Calculated properties

pyridine adsorbed on bare WC(0001), ending in W (molecular adsorbate, areal density 1.14 nm⁻²) was studied in r²SCAN+rVV10, where its E_def(surface) equals 0.43 eV, its E(adsorbate in adsorbed geometry) − E(relaxed free adsorbate) equals 1.19 eV, its interaction energy of the deformed adsorbate and surface equals -4.64 eV and its E_ads,nl (nonlocal dispersion part of the adsorption energy) equals -0.69 eV. C on O's site with added H near the interface of amorphous Al2O3 on bixbyite In2O3(001) (2.5 Å into the bixbyite In2O3 from interface 1) was studied in DFT-HSE06 (remark: one site in one model), where its net spin magnetic moment in charge state +1 equals 0.00 Bohr magnetons. gaseous MnMe(CO)2 (name: dicarbonyl(methyl)manganese) was studied in G0W0@ωB97X-D3(BJ)//ωB97X-D3(BJ) (remark: not checked against measurements), where its electron binding energy of occupied level 1, numbered downward from the highest with degenerate levels taken together equals 6.6 eV, its electron binding energy of occupied level 2, numbered downward from the highest with degenerate levels taken together equals 8.3 eV, its electron binding energy of occupied level 3, numbered downward from the highest with degenerate levels taken together equals 9.0 eV, its electron binding energy of occupied level 4, numbered downward from the highest with degenerate levels taken together equals 9.0 eV, its electron binding energy of occupied level 5, numbered downward from the highest with degenerate levels taken together equals 10.6 eV and its electron binding energy of occupied level 6, numbered downward from the highest with degenerate levels taken together equals 11.0 eV. A Ga atom (bonded to 4 O; 3.86 Å from the defect) at an O vacancy (charge 0; the missing O was bonded to 3 Ga; nearest metals Ga at 1.9 Å, Ga at 2.2 Å, Ga at 2.4 Å, Ga at 2.6 Å and Ga at 3.9 Å) in amorphous In-Ga-O with In:Ga = 1:5 was studied in DFT-r2SCAN (remark: not checked against measurements; a learned potential made the glass; with the core hole its sign may differ), where its Ga 1s XPS binding energy shift (initial-state approximation) referenced to the mean of all Ga sites in the defect-free film equals -0.46 eV and its change in the atom's initial-state Ga 1s binding energy on introducing the defect equals -0.15 eV. the gas-phase dissociative ionization e⁻ + CrO2(NMe2)2 → CrO2(NMe2) + NMe2⁺ (rearranged) + 2 e⁻ was studied in ωB97M-V//ωB97X-D3(BJ) (remark: not checked against measurements; the double hybrid and the other functionals disagree), where its thermodynamic energy threshold E_thr at 0 K equals 7.87 eV. the loss of one Cl atom from adsorbed RhCl(CO) to the Rh(100) surface, leaving Rh(CO)* and Cl* was studied in optB88-vdW//rev-vdW-DF2 (remark: this method puts whole depositions too far uphill), where its Δ_rE for separately adsorbed species equals 0.06 eV. Within r²SCAN on HSE06 geometries, Nb on Hf's site next to Sr on Hf's site in monoclinic HfO2 [P21/c] (charge 0, spin 1/2, about C1 symmetry, nucleus: Hf with 7 O at 1.97 to 2.41 Å, 2.09 Å from the atom with the most spin) (remark: this charge is never the stable one) is found to have a site spin magnetisation (Voronoi-cell integration) of -0.012 electrons. Within r²SCAN+rVV10, the band of the antisymmetric Si-O stretch of O bonded to two Si and Y (one mode per cell) at the reacting site before the step Y-O-H* + HfCl4 → Y-O-HfCl3* + HCl (earlier: YCp3 binds at O-H and loses Cp as CpH, then H2O replaces the grafted group's Cp with OH, releasing CpH (twice)) on OH-terminated α-cristobalite SiO2(101) with 4.9 single Si-OH groups per nm² (1.6 nm² per periodic cell) (remark: such values missed their lab check in r2SCAN+rVV10; one OH had gained or lost an atom beforehand, which the equation doesn't show; noisy force constants) is found to have an ω_harm of 1057 cm^-1 and a harmonic frequency of the deuterated isotopologue (D replacing H) of 1055 cm^-1. the transition state of the gas-phase ligand exchange Ru(acac)2(CO)2 + AlH3 → RuH(acac)(CO)2 + AlH2(acac) (singlet path, step 1 of 2; acac: acetylacetonate) was studied in ωB97X-V, where its d(Al–O) for the bond formed by the reaction equals 1.86 Å and its Al–O Mayer BO (bond made in the reaction) equals 0.58. Within DFT-r2SCAN, gallium replacing molybdenum (Ga_Mo) in tetragonal moly disilicide [I4/mmm, #139] (rich limits from the elemental reference phases or the onset of spontaneous vacancy formation, neglecting secondary compound phases) (remark: not checked against measurements; may not be converged with the cell's size) is found to have a heat of solution of bulk gallium at the Mo-rich limit of 4.84 eV and a heat of solution of bulk gallium at the Si-rich limit of 3.43 eV. Within r²SCAN+rVV10 on r²SCAN geometries, an extra Ag atom in fluorosilicate glass (SiOF) with 7% F (Fermi level at mid-gap) (remark: not checked against measurements; the glass is a bond-switching model) is found to have a lowest-energy charge state of 1 e. The 12 O atoms (those within 4 Å of the defect) at an O vacancy (charge +2; the missing O was bonded to 4 Zn; nearest metals Zn at 2.3 Å, Zn at 2.5 Å, Zn at 2.7 Å, Zn at 2.7 Å and Ga at 3.3 Å) in amorphous Ga-Zn-O with Ga:Zn = 1:1 was studied in DFT-r2SCAN (remark: not checked against measurements; a learned potential made the glass; without the cell's charged background, about 0.2 eV higher per unit of positive charge), where its mean initial-state O 1s core-level shift (CLS) in binding energy vs. the same atoms without the defect equals 0.25 eV.